{"formula": "diamond cubic silicon", "sg": "Fd3̄m", "case": "substitutional niobium (NbSi), -1 charge state with 2 unpaired e⁻", "xc": "PBEsol (partly with r2SCAN force constants) + T-matrix", "remark": "not checked against measurements; leaves out scattering by the defect's spin or reorientation; from a small supercell, whose images affect the defect strongly", "lowest resonant phonon-scattering frequency, sharp or broad, from the scattering phase shifts [THz]": 2.0}
{"formula": "4H-SiC", "sg": "P63mc", "case": "interstitial Ta, 4H polytype, charge +3", "xc": "PBEsol (partly with r2SCAN force constants) + T-matrix", "remark": "not checked against measurements; the defect's scattering is probably a little low; a charged defect's resonance can depend on the cell's size; from a small supercell, whose images affect the defect strongly", "lowest resonant phonon-scattering frequency, sharp or broad, from the scattering phase shifts [THz]": 3.4}